DFT results

Task: estimate the r2SCAN result for CsKCo2O4 (space group P1).
Answer: net magnetic moment μ 0.00 μ_B/atom

Q: What does r2SCAN give for NbCuGa intermetallic (space group Cmcm, #63)?
A: The ρ is 8.73 g cm⁻³, the decomposition energy ΔE_d (compound minus competing phases) is -25 meV per atom, the E_coh per atom is 4.71 eV/atom and the DOS at E_F is 0.32 per eV per atom.